DFT results

The band of the Si-O stretch of OH bonded to In and Si (one mode per cell) at the reacting site after the step O-H* + InMe3 → O-InMe2* + CH4 on (101)-oriented alpha-cristobalite SiO₂ with 4.9 Q3 Si-OH surface sites per nm² (A_cell = 1.6 nm²) was studied in rev-vdW-DF2 (remark: such values missed their lab check in r2SCAN+rVV10; the product may have lower forms), where its vibrational frequency in the harmonic approximation equals 832 1/cm.
Within DFT-r2SCAN, a complex of a substitutional Mg impurity at the Si site and a substitutional vanadium impurity at the Si site in 4H-SiC (4H polytype, charge +1, Cs symmetry, local vibrational mode: the 3rd highest of 4, mostly of atoms other than the defect's Mg, in a phonon gap) (remark: its lab check passed, but had no case like this) is found to have a vibrational frequency in the harmonic approximation of 657 1/cm and a wavenumber ν̃ in the harmonic approximation (C-13 rather than C-12 at a site 2.15 Å away from the defect's Mg) of 652 1/cm.
Within HSE06 at r2SCAN's lattice, interstitial P in InP (charge 0, Cs symmetry, local vibrational mode: the 3rd highest of 3 found about its light atoms, mostly of atoms other than the defect's P, in a phonon gap) (remark: its lab check passed, but had no case like this) is found to have a harmonic vibrational frequency (64-site supercell, single k-point) of 255 1/cm.
A gain peak (mostly the O-H stretch of hydrogen-bonded OH bonded to two Al) in the infrared difference spectrum (after less before, reacting groups only, field normal to the surface, 20 cm-1 line width) of the step O-H* + HfCl4 → O-HfCl3* + HCl on amorphous Al₂O₃ surface model (OH coverage = 7.2 nm⁻²) (A_cell = 1.1 nm²) was studied in r2SCAN+rVV10 (remark: such values missed their lab check in r2SCAN+rVV10; one small patch, and a learned potential made the glass; other bonds also changed, which the equation doesn't show; the product may have lower forms), where its vibrational frequency in the harmonic approximation equals 3485 1/cm.
The band of the rock of NH2 bonded to Si (mixed with the motion of the slab's own bonds; Si-N stretch of NH2 bonded to Si; the lower in wavenumber of 2 such; 4 modes per cell) at the reacting site before the step N-H* + HfCl4 → N-HfCl3* + HCl on amorphous Si3N4 with 4.3 NH2 and 4.3 NH per nm² (1.2 nm² cell) was studied in r2SCAN+rVV10 (remark: such values missed their lab check in r2SCAN+rVV10; one small patch, and a learned potential made the glass), where its intensity-weighted band center in the harmonic approximation equals 865 1/cm and its ω_harm (D in place of H) equals 709 1/cm.
Within r2SCAN+rVV10, the band of the rock of BH2 bonded to C and Si (mixed with the antisymmetric Si-C stretch of C bonded to B and three Si; one mode per cell) at the reacting site after the step BH3(g) → BH2* + H* (at the two atoms of one dimer (bare Si and bare C)) on bare silicon (001) surface with a 2×1 reconstruction (A_cell = 2.4 nm²) (remark: the product may have lower forms) is found to have a vibrational frequency in the harmonic approximation of 897 1/cm and an ω_harm (D in place of H) of 772 1/cm.
Within rev-vdW-DF2, the band of the symmetric In-O stretch of OH bonded to In and Zr (mixed with the Zr-O stretch of OH bonded to In and Zr; antisymmetric Zn-O stretch of O bonded to two Zn and Zr; one mode per cell) at the reacting site after the step O-ZrCl3* + H2O → O-ZrCl2(OH)* + HCl (earlier: ZrCl4 binds at O-H and loses Cl as HCl) on amorphous InGaZnO₄ surface model (OH coverage = 6.9 nm⁻²) (A_cell = 1.2 nm²) (remark: such values missed their lab check in r2SCAN+rVV10; one small patch, and a learned potential made the glass; other bonds also changed, which the equation doesn't show; the product may have lower forms; less sure, as it couples to atoms that were held) is found to have a vibrational frequency in the harmonic approximation of 433 1/cm.
Within DFT-r2SCAN, a N–Zn defect pair (N_{O}–Zn_{In}) in c-In₂O₃ (charge +2, C1 symmetry, local vibrational mode: the only one, mainly a stretch of O-N) (remark: its lab check passed, but had no case like this) is found to have a vibrational frequency in the harmonic approximation of 1384 1/cm, a harmonic vibrational frequency with the defect's ¹⁴N replaced by ¹⁵N of 1360 1/cm and a harmonic frequency ω with an O atom 1.26 Å away from the defect's N labeled as ¹⁸O instead of ¹⁶O of 1348 1/cm.
A gain peak (mostly the scissor of PH2 bonded to Si) in the infrared difference spectrum (after less before, reacting groups only, field normal to the surface, 20 cm-1 line width) of the step PH3(g) → PH2* + H* (at the two atoms of one dimer (bare Si and bare Si)) on Si₀.₇₅Ge₀.₂₅(001)-2×1 (clean) (A_cell = 2.4 nm²) was studied in r2SCAN+rVV10 (remark: the product may have lower forms), where its vibrational frequency in the harmonic approximation equals 1074 1/cm.
Within r2SCAN+rVV10, the band of the symmetric Ru-O stretch of O bonded to In and three Ru (mixed with the O-In stretch of In bonded to two C and O; one mode per cell) at the reacting site after the step InMe3 → InMe2* + Me* on Ru(0001) with a (2×2) O adlayer at quarter-monolayer coverage in hcp hollows (A_cell = 1.0 nm²) (remark: such values missed their lab check in r2SCAN+rVV10; the product may have lower forms) is found to have a vibrational frequency in the harmonic approximation of 560 1/cm and an ω_harm (D in place of H) of 542 1/cm.
Within DFT-r2SCAN, Ge on Ga's site next to interstitial F in wurtzite GaN in P63mc (charge 0, Cs symmetry, local vibrational mode: the 4th highest of 8 found about its light atoms, mostly of atoms other than the defect's F, in a phonon gap) (remark: its lab check passed, but had no case like this; further local modes may be missing) is found to have a vibrational frequency in the harmonic approximation of 519 1/cm.
Within HSE06 at r2SCAN's lattice, C on O's site next to Si on Hf's site in HfO2 in Pca21 (charge +4, at a 4-fold site of O, C1 symmetry, local vibrational mode: the 3rd highest of 5) (remark: its lab check passed, but had no case like this) is found to have a vibrational frequency in the harmonic approximation of 914 1/cm.
A gain peak (mostly the symmetric C-H stretch of CH3 bonded to Si; the higher in wavenumber of 2 such) in the infrared difference spectrum (after less before, reacting groups only, field normal to the surface, 20 cm-1 line width) of the step O-H* + SiMe3(NMe2) → O-SiMe3* + HNMe2 on hydroxyl-bearing (111) face of Y₂O₃ (bixbyite structure) with 3.1 OH per nm² in bridging sites (A_cell = 1.9 nm²) was studied in r2SCAN+rVV10 (remark: such values missed their lab check in r2SCAN+rVV10; the product may have lower forms), where its vibrational frequency in the harmonic approximation equals 2979 1/cm.
Within RPBE at r2SCAN's lattice, Cu on Zn's site next to Si on Zn's site in wurtzite ZnO in P63mc (charge +1, C1 symmetry, local vibrational mode: the highest of 6, mainly a stretch of O-Si) (remark: its lab check passed, but had no case like this) is found to have a vibrational frequency in the harmonic approximation of 890 1/cm.
A C–H defect pair (Cᵢ–Hᵢ) in diamond (C) (charge 0, Cs symmetry, local vibrational mode: the highest of 7, mainly a stretch of C-H) was studied in PBEsol at r2SCAN's lattice, where its vibrational frequency in the harmonic approximation equals 3647 1/cm.
The band of the symmetric Mo-C stretch of CH3 bonded to three Mo (mixed with the rock of CH3 bonded to three Mo; one mode per cell) at the reacting site after the step GaMe3 → GaMe2* + Me* on pristine Mo(110) (A_cell = 1.1 nm²) was studied in r2SCAN+rVV10 (remark: such values missed their lab check in r2SCAN+rVV10; the product may have lower forms), where its vibrational frequency in the harmonic approximation equals 423 1/cm and its ω_harm (D in place of H) equals 386 1/cm.
The band of the Hf-O stretch of OH bonded to Hf and two La (mixed with the skeletal bend at La bonded to eight O; one mode per cell) at the reacting site before the step O-HfCl3* + H2O → O-HfCl2(OH)* + HCl (earlier: HfCl4 binds at O-H and loses Cl as HCl) on hydroxylated h-La₂O₃(0001) (10.0 OH nm⁻²) (A_cell = 1.2 nm²) was studied in DFT-PBEsol (remark: such values missed their lab check in r2SCAN+rVV10; one of several forms of this termination), where its vibrational frequency in the harmonic approximation equals 511 1/cm.
A La–Si defect pair (La_{Zr}–Si_{Zr}) in m-ZrO₂ (charge -1, C1 symmetry, local vibrational mode: the 2nd highest of 3, mainly a stretch of O-Si) was studied in RPBE at r2SCAN's lattice (remark: its lab check passed, but had no case like this), where its vibrational frequency in the harmonic approximation equals 864 1/cm.
The band of the W-O stretch of O bonded to Mo and W (mixed with the Mo-O stretch of O bonded to Mo and W; one mode per cell) at the reacting site after the step MoO2Cl2 → MoOCl2* + O* on bare W(110) (1.1 nm² cell) was studied in rev-vdW-DF2 (remark: such values missed their lab check in r2SCAN+rVV10; the product may have lower forms), where its vibrational frequency in the harmonic approximation equals 441 1/cm.
The band of the bend of CH bonded to two C and Ir (mixed with the C-C stretch of CH bonded to two C and Ir; skeletal bend at CH bonded to two C and Ir; the 5th highest in wavenumber of 6 such; one mode per cell) at the reacting site after the step Pt(MeCp)Me3 → Pt(MeCp)Me2* + Me* on pristine Ir(111) (A_cell = 1.0 nm²) was studied in r2SCAN+rVV10 (remark: such values missed their lab check in r2SCAN+rVV10; other bonds also changed, which the equation doesn't show; the product may have lower forms), where its vibrational frequency in the harmonic approximation equals 698 1/cm.